Relaxed structures from a DFT study of these cases:
- C on O's site with added H near the interface of amorphous Al2O3 on amorphous InGa3Zn2O8
- C on O's site near the interface of amorphous Al2O3 on amorphous InGa3Zn2O8

They can include metastable forms and reference structures, such as a clean host or a free molecule. Learned potentials proposed many of the starting structures, and made any amorphous part.

A periodic cell (Al52CGa30In10O157Zn20, charge -1, net moment 1 μB), relaxed in r2SCAN:
270
Lattice="11 0 0 0 11 0 0 0 25.3497" pbc="T T T"
Ga 8.373 3.882 0.244
O 7.881 9.349 0.254
O 0.315 9.886 0.305
In 2.534 3.871 0.441
Zn 7.578 0.319 0.707
Zn 3.637 0.617 0.696
O 5.624 7.164 0.765
Ga 9.609 9.061 0.941
Ga 5.549 5.207 1.001
Ga 3.454 7.318 1.056
O 5.802 3.16 1.226
O 3.691 5.441 1.174
O 8.956 5.441 1.163
In 10.987 6.163 1.24
O 1.523 7.695 1.218
O 8.982 2.788 1.624
O 3.018 2.249 1.675
Zn 10.928 2.859 1.698
O 3.336 10.034 1.747
O 0.38 0.979 1.779
Zn 1.478 9.658 1.927
O 9.012 10.525 2.147
O 6.283 0.318 2.163
O 0.788 4.457 2.328
O 9.876 7.76 2.335
Ga 6.016 2.051 2.642
O 5.99 5.458 2.85
Zn 8.31 6.329 2.795
O 3.938 7.762 2.852
Ga 10.319 0.344 3.169
O 7.274 7.925 3.151
Zn 8.689 3.541 3.337
Ga 5.63 7.231 3.416
In 7.31 9.96 3.43
Ga 2.819 1.974 3.458
Ga 3.881 9.783 3.493
O 0.402 9.795 3.614
O 4.638 2.495 3.898
O 0.984 6.717 3.925
O 7.245 2.348 3.995
Zn 4.768 4.532 3.983
Ga 10.716 8.042 3.97
O 2.89 0.296 4.109
Ga 1.277 4.799 4.083
O 9.942 1.795 4.285
O 8.692 5.14 4.319
O 5.476 9.723 4.399
Zn 2.813 7.125 4.494
O 1.729 2.915 4.55
O 3.095 5.179 4.719
O 8.613 10.595 4.966
O 3.07 8.902 5.136
Zn 1.673 10.295 5.146
Ga 8.248 1.415 5.291
O 5.205 7.157 5.255
Ga 5.454 2.358 5.619
O 9.948 7.911 5.606
O 5.873 4.186 5.689
Zn 10.694 2.835 5.803
O 0.474 4.648 5.804
Ga 4.851 8.855 6.063
In 7.778 4.91 6.225
O 6.623 1.097 6.263
O 8.743 2.782 6.538
Zn 4.784 5.815 6.53
In 2.375 3.84 6.579
Zn 10.697 6.262 6.593
O 0.536 10.295 6.627
O 3.975 2.4 6.749
In 8.905 9.363 6.672
O 6.857 8.988 7.11
O 4.57 10.429 7.078
O 1.295 7.074 7.344
O 0.892 2.357 7.353
O 9.145 5.662 7.498
Zn 1.528 0.528 7.728
Ga 0.81 8.756 7.682
Ga 6.361 10.726 7.676
O 3.517 5.103 7.778
O 6.264 5.89 7.794
O 4.216 7.992 7.955
O 8.486 0.045 8.104
O 10.077 8.868 8.425
Ga 4.38 1.876 8.459
In 7.94 2.196 8.489
Zn 2.768 6.713 8.687
Ga 3.842 9.756 8.713
O 6.057 1.225 8.823
O 1.984 9.511 8.844
O 3.094 0.699 8.93
In 6.105 7.703 8.991
Ga 0.246 2.633 9.103
Ga 5.454 4.746 9.121
O 7.117 3.934 9.319
Zn 8.737 5.134 9.314
O 9.564 3.143 9.514
O 0.121 0.768 9.581
O 1.475 3.867 9.622
O 5.59 9.773 9.579
O 4.386 3.256 9.678
Ga 9.48 10.832 9.736
O 7.917 7.302 9.895
Ga 9.663 7.861 9.909
O 4.93 6.139 10.208
O 10.178 6.169 10.297
Zn 1.763 10.904 10.338
O 1.951 7.021 10.476
O 8.184 0.935 10.589
Zn 6.244 0.302 10.728
Ga 2.867 3.227 10.695
O 9.924 9.451 10.974
In 0.866 5.346 11.165
O 2.994 9.764 11.306
O 2.234 1.634 11.408
In 9.014 2.609 11.633
Zn 7.989 6.51 11.756
O 2.799 4.551 11.945
Ga 2.337 8.161 11.865
O 5.14 1.198 12.048
O 10.974 3.405 11.992
O 8.414 4.685 12.098
Ga 4.857 6.072 12.086
O 6.249 7.307 12.194
Zn 3.545 0.231 12.454
Ga 0.936 1.621 12.759
O 3.584 7.291 12.944
Ga 10.014 9.151 12.858
O 10.13 1.164 12.975
O 8.65 7.942 13.012
O 0.745 8.324 13.029
Ga 5.805 2.465 13.223
C 5.508 4.491 13.267
O 0.49 5.659 13.302
O 7.655 2.521 13.353
O 1.834 0.119 13.475
Ga 6.866 8.408 13.515
Zn 3.465 4.046 13.648
O 6.657 10.191 13.615
Al 0.08 4.033 13.674
Al 8.066 4.248 13.755
O 1.364 2.873 14.067
Al 0.648 7.058 14.312
O 9.86 10.018 14.499
O 9.617 3.859 14.607
O 7.699 5.671 14.743
Ga 9.645 0.868 14.755
Al 3.734 7.496 14.765
O 5.815 7.56 14.943
O 5.496 1.598 14.956
O 3.373 9.318 15.004
Al 6.49 0.065 15.098
Al 5.895 5.607 15.059
O 4.108 5.733 15.08
Al 2.013 10.506 15.09
O 2.06 6.859 15.29
O 10.344 7.293 15.456
O 3.256 3.477 15.572
O 8.083 0.557 15.793
Al 1.556 2.547 15.876
Al 2.553 5.218 15.945
Al 8.711 6.61 15.916
O 2.394 0.971 16.012
O 10.682 1.886 16.02
Al 10.031 9 16.02
Al 4.822 2.797 16.133
O 0.887 4.306 16.149
O 8.281 8.378 16.057
O 0.768 9.69 16.075
O 5.935 4.184 16.289
O 5.802 9.909 16.276
Al 9.944 3.601 16.433
Al 6.56 8.236 16.621
Al 4.154 9.462 16.606
O 9.14 5.192 16.939
O 8.198 2.936 16.988
O 4.228 7.767 17.012
O 6.984 6.438 17.09
Al 7.398 4.527 17.278
Al 8.067 1.267 17.446
O 4.465 2.024 17.641
O 3.056 10.244 17.641
O 2.736 5.387 17.674
O 1.703 2.551 17.816
Al 1.307 9.656 17.777
Al 2.846 1.066 17.906
O 10.311 9.129 18.091
Al 3.065 7.065 18.16
O 6.646 0.634 18.284
O 10.451 3.477 18.251
Al 1.289 4.374 18.272
O 1.564 7.997 18.252
O 9.467 0.806 18.449
O 6.879 8.61 18.361
Al 0.058 1.805 18.521
O 1.03 0.212 18.6
O 0.235 5.769 18.605
Al 9.565 5.094 18.933
Al 7.368 6.928 18.859
Al 10.892 7.47 18.943
O 7.608 4.825 19.036
O 9.113 6.929 19.055
Al 5.29 1.609 19.194
Al 6.493 10.103 19.338
Al 9.565 10.247 19.333
O 3.573 0.973 19.648
O 4.875 9.387 19.729
O 3.605 6.854 19.809
O 1.983 4.263 20.049
O 6.098 2.97 20.116
O 6.108 6.51 20.059
O 8.063 10.016 20.205
O 0.581 1.895 20.256
Al 1.084 0.159 20.49
Al 6.303 4.764 20.484
O 5.895 0.524 20.61
O 2.234 9.774 20.602
O 9.872 4.753 20.666
O 0.303 7.549 20.674
Al 5.037 7.856 20.691
Al 3.903 10.52 20.679
Al 3.047 5.508 20.788
O 10.534 10.34 20.78
Al 1.406 3.057 21.226
O 4.483 4.634 21.375
Al 6.69 1.893 21.472
Al 0.139 5.869 21.504
Al 1.855 8.165 21.544
O 6.36 8.556 21.721
O 1.899 6.25 21.906
O 3.696 8.205 21.933
Al 7.721 9.559 21.896
O 8.372 2.354 21.991
O 7.305 4.901 22.031
O 2.787 2.47 22.248
Al 9.005 4.243 22.159
O 1.123 0.4 22.29
O 0.473 3.961 22.389
O 4.046 10.961 22.48
Al 10.739 10.172 22.604
Al 4.235 3.426 22.655
O 9.213 9.05 22.728
O 5.734 2.494 22.843
O 9.895 6.053 22.765
O 7.229 0.072 22.881
Al 2.598 0.843 23.052
O 0.937 8.829 23.055
Al 8.542 1.335 23.464
Al 6.673 5.754 23.465
O 5.098 6.375 23.468
Al 4.308 7.896 23.526
Al 5.496 10.785 23.536
Al 9.337 7.472 23.565
O 10.052 0.464 23.893
O 9.339 3.8 23.966
Al 0.108 3.957 24.076
O 7.677 7.093 24.081
O 5.459 9.14 24.206
O 4.114 3.485 24.424
O 2.188 0.552 24.71
O 2.979 7.994 24.68
Al 5.773 2.603 24.772
O 6.699 4.558 24.847
Al 1.16 8.377 24.801
O 5.193 0.867 24.896
O 7.608 1.913 24.869
O 0.996 5.152 25
O 10.364 7.697 25
O 0.572 2.585 25.097
Al 6.662 8.175 25.102
Al 0.477 0.739 25.252

A periodic cell (Al52CGa30In10O157Zn20, charge +4), relaxed in r2SCAN:
270
Lattice="11 0 0 0 11 0 0 0 25.3497" pbc="T T T"
Ga 8.291 3.91 0.248
O 7.872 9.392 0.211
O 0.305 9.899 0.296
In 2.535 3.848 0.381
O 5.495 7.088 0.385
Zn 7.529 0.333 0.647
Zn 3.679 0.654 0.702
Ga 5.527 5.201 0.918
Ga 9.587 9.103 0.938
Ga 3.411 7.264 1.01
O 8.897 5.481 1.083
O 5.908 3.229 1.16
O 3.669 5.398 1.188
O 1.514 7.705 1.231
In 10.959 6.179 1.284
O 8.984 2.835 1.599
O 3.063 2.288 1.665
Zn 10.924 2.874 1.686
O 3.32 10.09 1.743
O 0.41 1.008 1.766
Zn 1.473 9.679 1.905
O 8.99 10.569 2.125
O 6.264 0.373 2.154
O 9.831 7.793 2.341
O 0.721 4.468 2.357
Ga 6.038 2.118 2.592
O 6 5.538 2.745
Zn 8.253 6.425 2.696
O 3.961 7.776 2.749
O 7.177 8.036 2.888
Ga 10.311 0.387 3.119
Zn 8.677 3.704 3.25
Ga 2.814 2.014 3.437
Ga 5.623 7.283 3.382
In 7.287 10.019 3.414
Ga 3.887 9.89 3.455
O 0.368 9.824 3.58
O 4.642 2.57 3.83
Zn 4.735 4.604 3.842
O 7.264 2.479 3.929
O 0.908 6.716 3.891
Ga 10.676 8.076 3.966
Ga 1.241 4.816 4.085
O 2.895 0.359 4.152
Zn 2.756 7.138 4.244
O 9.999 1.83 4.265
O 8.698 5.29 4.25
O 5.445 9.761 4.413
O 1.75 2.95 4.574
O 3.095 5.233 4.682
O 2.974 8.889 4.996
O 8.578 10.68 4.953
Zn 1.603 10.304 5.059
Ga 8.294 1.535 5.168
O 5.257 7.211 5.201
Ga 5.452 2.482 5.53
O 5.871 4.284 5.597
O 10.053 8.048 5.667
Zn 10.717 2.875 5.802
O 0.498 4.686 5.836
Ga 4.616 8.822 5.957
In 7.794 5.016 6.135
O 6.64 1.22 6.154
O 8.745 2.901 6.448
Zn 4.794 5.838 6.413
In 2.42 3.883 6.52
Zn 10.712 6.318 6.575
O 3.998 2.399 6.713
In 9.074 9.594 6.695
O 0.64 10.33 6.684
O 4.478 10.424 6.994
O 7.058 9.175 7.249
Ga 6.261 10.815 7.313
O 0.926 2.404 7.404
Zn 1.748 0.649 7.487
O 9.12 5.792 7.462
O 1.291 7.042 7.461
O 6.313 5.96 7.686
Ga 0.827 8.753 7.706
O 3.634 5.07 7.763
O 4.221 7.997 7.755
O 8.852 0.293 8.11
Ga 4.422 1.869 8.414
In 7.969 2.229 8.355
O 10.093 8.886 8.452
Zn 2.852 6.704 8.612
O 6.092 1.111 8.699
Ga 3.842 9.709 8.665
In 6.169 7.795 8.767
O 3.087 0.718 8.898
O 2.036 9.382 8.913
Ga 5.453 4.799 8.959
Ga 0.3 2.633 9.152
O 7.116 3.947 9.211
Zn 8.76 5.096 9.195
O 9.591 3.176 9.485
O 4.494 3.242 9.636
O 1.555 3.887 9.712
O 5.401 9.617 9.685
Ga 9.516 10.942 9.82
Ga 9.484 7.896 9.859
O 0.14 0.913 9.97
O 4.921 6.257 10.015
O 7.737 7.396 10.087
O 10.093 6.227 10.236
Zn 1.734 10.879 10.21
Zn 6.228 0.179 10.514
O 2.228 6.793 10.641
O 8.124 0.918 10.684
Ga 3.011 3.253 10.672
In 0.732 5.361 11.034
O 9.852 9.447 10.972
O 2.831 9.795 11.32
O 2.435 1.763 11.572
In 8.96 2.661 11.551
Ga 4.269 6.16 11.717
Zn 7.632 6.417 11.765
Ga 2.172 8.223 11.839
O 0.015 3.416 11.908
O 3.376 4.498 12.025
O 5.244 0.851 12.096
O 8.469 4.668 12.171
Zn 3.48 0.203 12.409
O 5.896 5.96 12.637
Ga 0.913 1.605 12.655
Ga 9.919 9.068 12.783
O 3.534 7.471 12.896
O 10.096 1.297 12.993
O 8.348 8.024 12.975
O 0.625 8.257 12.991
O 0.664 5.63 13.229
O 1.706 0.078 13.443
Ga 6.295 1.227 13.496
O 7.538 2.549 13.461
Al 0.104 4.04 13.556
Zn 3.173 3.731 13.677
Al 8.148 4.18 13.813
O 1.385 2.893 14.041
Ga 7.324 8.864 14.233
O 6.825 10.595 14.24
Al 0.625 7.014 14.298
Al 5.891 6.114 14.354
O 9.738 9.961 14.406
O 9.724 4.001 14.589
Ga 9.728 0.84 14.732
Al 3.66 7.581 14.687
O 7.56 5.585 14.773
O 5.831 7.82 14.883
O 4.248 5.821 14.979
O 3.337 9.323 15.119
Al 1.994 10.515 15.055
O 5.449 1.44 15.229
O 2.078 6.839 15.255
O 10.255 7.372 15.358
O 3.354 3.49 15.592
O 2.552 1.081 15.745
C 5.666 3.998 15.723
Al 1.445 2.537 15.911
Al 8.647 6.658 15.902
Al 6.61 0.235 16.016
O 8.415 0.523 15.999
O 10.717 1.943 15.964
Al 2.672 5.257 15.955
O 8.121 8.436 15.97
Al 10.007 9.077 16.021
Al 4.05 1.923 16.144
O 0.697 9.819 16.051
O 0.98 4.317 16.188
Al 10.086 3.775 16.392
O 5.726 9.854 16.622
O 8.288 3.163 16.715
Al 4.052 9.447 16.775
O 5.753 4.054 16.872
O 9.29 5.352 16.897
Al 6.294 8.105 16.883
O 7.045 6.409 17.132
O 4.327 7.752 17.15
Al 7.649 4.687 17.342
Al 8.373 1.576 17.416
O 2.886 10.339 17.624
O 6.718 1.123 17.668
O 2.839 5.395 17.682
O 1.693 2.483 17.841
Al 1.175 9.662 17.804
O 4.238 1.743 17.889
O 10.281 9.17 18.054
O 10.44 3.507 18.226
O 1.57 7.989 18.207
Al 1.403 4.378 18.319
Al 3.1 7.062 18.3
Al 2.673 0.967 18.437
O 6.87 8.475 18.523
O 0.889 0.224 18.631
O 9.455 0.974 18.613
O 0.336 5.747 18.638
Al 0.026 1.875 18.688
Al 5.657 1.628 18.982
Al 9.687 5.096 19.038
Al 7.446 6.851 19.015
Al 10.945 7.434 19.022
O 7.77 4.809 19.067
O 9.19 6.912 19.101
Al 9.588 10.337 19.371
O 4.656 9.185 19.756
Al 6.372 9.673 19.789
O 3.593 6.749 19.939
O 2.974 0.672 20.13
O 6.243 2.897 20.076
O 2.027 4.186 20.073
O 6.111 6.373 20.082
O 5.984 0.451 20.234
O 8.104 10.043 20.181
O 0.526 1.906 20.366
Al 6.282 4.646 20.544
O 1.931 9.476 20.54
Al 1.153 0.136 20.558
O 9.942 4.703 20.728
O 0.244 7.386 20.764
O 10.512 10.404 20.838
Al 3.056 5.4 20.889
Al 5.005 7.62 20.907
Al 3.594 10.079 20.868
Al 1.432 3.015 21.298
O 4.512 4.489 21.356
O 6.44 8.699 21.392
Al 6.777 1.656 21.48
Al 0.172 5.758 21.647
Al 1.726 8.056 21.631
O 8.417 2.369 21.941
Al 7.824 9.635 21.903
O 7.315 4.885 22.016
O 1.948 6.206 22.002
O 3.604 8.419 21.964
Al 8.968 4.208 22.133
O 1.186 0.292 22.346
O 2.771 2.449 22.332
O 0.564 4 22.438
O 4.059 10.934 22.475
Al 4.269 3.302 22.636
Al 10.743 10.188 22.646
O 7.111 0.123 22.657
O 5.747 2.373 22.775
O 5.182 6.659 22.786
O 9.226 9.063 22.785
O 9.882 5.942 22.89
Al 2.637 0.813 23.078
O 0.858 8.759 23.099
Al 6.628 5.841 23.347
Al 4.28 7.988 23.534
Al 5.506 10.856 23.499
Al 8.842 1.757 23.565
Al 9.352 7.454 23.588
O 10.116 0.562 23.919
O 9.364 3.589 23.936
O 7.64 7.155 23.975
Al 0.122 4.008 24.106
O 5.509 9.18 24.094
O 4.186 3.529 24.388
O 2.231 0.562 24.739
Al 5.814 2.608 24.715
O 6.664 4.626 24.708
O 2.948 7.947 24.655
O 7.61 1.952 24.836
Al 1.117 8.359 24.833
O 5.235 0.882 24.906
O 0.983 5.203 25.035
O 10.326 7.695 25.048
Al 6.674 8.225 25.044
O 0.642 2.629 25.098
Al 0.524 0.759 25.258

A periodic cell (Al52CGa30In10O157Zn20), relaxed in r2SCAN:
270
Lattice="11 0 0 0 11 0 0 0 25.3497" pbc="T T T"
O 7.87 9.331 0.21
Ga 8.344 3.933 0.315
O 0.306 9.883 0.304
In 2.544 3.853 0.413
Zn 7.521 0.259 0.637
Zn 3.631 0.626 0.687
O 5.605 7.157 0.669
Ga 5.546 5.204 0.947
Ga 9.593 9.067 0.933
Ga 3.442 7.308 1.025
O 3.69 5.431 1.145
O 8.961 5.491 1.145
O 5.845 3.153 1.188
O 1.524 7.705 1.205
In 0.003 6.178 1.252
O 8.993 2.826 1.639
O 3.031 2.253 1.674
Zn 10.944 2.861 1.708
O 3.304 10.063 1.743
O 0.37 0.983 1.773
Zn 1.452 9.666 1.93
O 6.275 0.321 2.148
O 8.993 10.528 2.127
O 0.79 4.462 2.325
O 9.879 7.774 2.333
Ga 6.046 2.059 2.619
O 6.007 5.486 2.788
Zn 8.32 6.368 2.804
O 3.947 7.78 2.791
O 7.264 7.97 3.091
Ga 10.289 0.358 3.162
Zn 8.714 3.585 3.363
Ga 5.633 7.259 3.357
In 7.298 9.994 3.447
Ga 2.834 1.995 3.461
Ga 3.861 9.845 3.472
O 0.383 9.816 3.617
O 4.663 2.515 3.872
Zn 4.794 4.548 3.92
O 0.981 6.722 3.876
O 7.266 2.373 3.978
Ga 10.717 8.053 3.972
O 2.857 0.326 4.132
Ga 1.282 4.815 4.076
O 9.987 1.843 4.283
O 8.708 5.192 4.33
Zn 2.82 7.132 4.372
O 5.442 9.767 4.394
O 1.756 2.946 4.561
O 3.126 5.2 4.682
O 8.658 10.644 4.934
O 2.994 8.913 5.061
O 5.18 7.22 5.184
Zn 1.616 10.32 5.157
Ga 8.303 1.469 5.273
Ga 5.511 2.416 5.581
O 5.919 4.24 5.633
O 9.998 7.948 5.624
O 0.521 4.701 5.815
Zn 10.702 2.91 5.853
Ga 4.687 8.874 6.005
O 6.667 1.132 6.213
In 7.811 4.974 6.262
Zn 4.814 5.845 6.418
O 8.773 2.84 6.525
In 2.441 3.861 6.53
Zn 10.738 6.309 6.63
O 4.047 2.441 6.729
In 9.067 9.503 6.691
O 0.533 10.268 6.697
O 4.564 10.464 7.017
O 7.032 9.114 7.204
O 0.944 2.465 7.42
O 9.19 5.713 7.541
O 1.345 7.05 7.462
Ga 6.335 10.794 7.545
O 3.636 5.095 7.743
O 6.301 6.02 7.677
Zn 1.45 0.583 7.765
O 4.211 8.065 7.819
Ga 0.83 8.729 7.796
O 8.734 0.196 8.098
O 10.064 8.761 8.434
Ga 4.411 1.934 8.452
In 8.015 2.231 8.513
Zn 2.889 6.713 8.698
Ga 3.84 9.81 8.68
O 6.095 1.224 8.778
In 6.151 7.821 8.823
O 3.111 0.74 8.865
O 2.003 9.514 8.929
Ga 5.431 4.837 8.969
O 7.11 4.013 9.092
Ga 0.345 2.764 9.185
Zn 8.754 5.136 9.335
O 0.221 0.877 9.63
O 9.636 3.232 9.555
O 5.524 9.788 9.594
O 4.459 3.311 9.672
O 1.585 3.983 9.784
Ga 9.551 10.967 9.787
Ga 9.447 7.891 9.929
O 4.828 6.303 9.989
O 7.719 7.295 10.087
Zn 1.879 0.068 10.359
O 10.076 6.25 10.383
O 8.213 1.043 10.583
Zn 6.266 0.356 10.666
O 2.175 6.916 10.654
Ga 3.018 3.339 10.807
O 9.819 9.488 10.927
In 0.757 5.432 11.213
O 3.004 9.867 11.316
O 2.433 1.727 11.465
In 9.175 2.624 11.711
Ga 4.246 6.256 11.757
Zn 7.671 6.357 11.894
Ga 2.188 8.355 11.874
O 0.044 3.591 12.063
O 3.36 4.593 12.114
O 5.377 1.083 12.233
O 8.135 4.425 12.173
Zn 3.716 0.211 12.551
O 5.866 6.21 12.627
O 10.365 1.075 12.76
Ga 1.119 1.587 12.799
Ga 9.886 9.172 12.772
O 3.492 7.558 12.923
O 8.359 8.06 12.903
O 0.619 8.388 12.975
O 0.666 5.76 13.329
O 2.02 0.112 13.532
Ga 6.213 1.812 13.74
O 8.116 2.074 13.661
Zn 4.091 3.967 13.809
Al 0.262 4.13 13.814
Al 7.991 4.086 13.914
O 1.496 2.86 14.025
Ga 7.213 8.761 14.175
O 6.716 10.466 14.204
Al 0.659 7.175 14.343
O 9.687 10.065 14.348
C 6.013 3.794 14.416
Al 5.911 5.879 14.38
Ga 9.502 0.991 14.544
O 9.667 4.037 14.529
O 7.724 5.803 14.643
Al 3.725 7.592 14.731
O 4.143 5.81 14.911
O 5.76 7.704 14.918
O 3.371 9.349 15.159
Al 2.054 10.574 15.178
O 2.077 6.952 15.324
O 5.377 1.27 15.368
O 10.27 7.482 15.383
O 3.245 3.502 15.682
O 10.671 1.966 15.848
Al 1.547 2.572 15.839
Al 2.592 5.244 15.845
Al 8.715 6.665 15.831
Al 6.58 0.063 15.909
O 0.851 4.374 15.867
O 8.402 0.336 16.05
O 8.079 8.394 15.957
Al 9.894 9.213 15.961
O 0.665 9.807 16.018
O 2.421 1.032 16.102
O 5.929 3.844 16.083
Al 4.644 2.595 16.291
Al 10.015 3.721 16.302
O 8.308 3.06 16.692
O 5.732 9.767 16.7
Al 6.267 8.021 16.809
Al 4.054 9.429 16.801
O 9.157 5.304 16.876
Al 7.372 4.554 17.087
O 6.865 6.331 17.103
O 4.237 7.707 17.114
Al 8.317 1.479 17.376
O 2.657 5.374 17.603
Al 1.136 9.674 17.747
O 2.895 10.245 17.719
O 6.7 1.023 17.773
O 1.612 2.621 17.815
O 4.286 2.001 17.925
Al 2.669 1.063 18.059
O 10.204 9.193 18.054
O 10.42 3.547 18.158
Al 2.943 7.031 18.153
O 1.458 8.009 18.21
Al 1.304 4.39 18.351
O 0.859 0.253 18.531
O 6.812 8.387 18.507
O 9.433 1.01 18.606
Al 0.009 1.904 18.583
O 0.24 5.777 18.622
O 7.576 4.739 18.923
Al 9.553 5.081 18.856
Al 7.325 6.721 18.897
Al 5.625 1.627 19.014
O 9.07 6.878 19.049
Al 10.814 7.471 18.954
Al 9.565 10.378 19.323
O 4.625 9.223 19.643
Al 6.372 9.668 19.679
O 3.512 6.726 19.781
O 2.931 0.845 19.901
O 1.959 4.206 20.081
O 6.042 6.347 20.108
O 6.252 2.83 20.178
O 8.056 10.125 20.15
O 5.767 0.392 20.28
O 0.465 1.926 20.289
Al 1.173 0.194 20.43
Al 6.29 4.618 20.513
O 9.838 4.74 20.606
Al 4.895 7.699 20.61
O 2.086 9.592 20.606
Al 3.711 10.401 20.611
O 0.209 7.488 20.698
Al 3.021 5.42 20.828
O 10.547 10.376 20.757
Al 1.382 2.989 21.26
O 4.474 4.518 21.348
O 6.381 8.671 21.306
Al 6.737 1.641 21.54
Al 0.086 5.816 21.476
Al 1.771 8.088 21.555
Al 7.758 9.608 21.843
O 1.842 6.179 21.912
O 3.666 8.094 21.913
O 8.416 2.329 21.992
O 7.328 4.833 22.02
Al 9.023 4.175 22.08
O 1.133 0.396 22.26
O 2.745 2.487 22.336
O 0.367 3.896 22.371
O 4.002 10.903 22.404
O 7.017 0.071 22.625
Al 10.756 10.207 22.553
Al 4.25 3.357 22.662
O 9.2 9.073 22.718
O 5.725 2.4 22.822
O 9.873 5.958 22.804
Al 2.596 0.814 23.029
O 0.891 8.806 23.057
Al 6.7 5.725 23.418
O 5.119 6.33 23.362
Al 9.361 7.463 23.529
Al 4.281 7.821 23.503
Al 5.433 10.749 23.462
Al 8.86 1.776 23.62
O 10.116 0.55 23.927
O 9.35 3.594 23.999
O 7.671 7.111 23.973
O 5.497 9.071 24.039
Al 0.128 3.968 24.079
O 4.17 3.467 24.433
O 2.201 0.525 24.694
Al 5.789 2.521 24.748
O 2.97 7.981 24.657
O 6.746 4.585 24.83
Al 1.138 8.383 24.797
O 5.187 0.789 24.872
O 7.592 1.866 24.856
O 0.997 5.173 24.988
O 10.347 7.692 24.993
Al 6.668 8.161 25.031
O 0.639 2.608 25.107
Al 0.505 0.738 25.257
